Calculated properties

| Compound | Symmetry | System | Functional | Formation energy [eV] |
|---|---|---|---|---|
| orthorhombic ZnBe2S3 | Fdd2 | neutral vacancy on the S sublattice, S-rich | r2SCAN | 4.0 |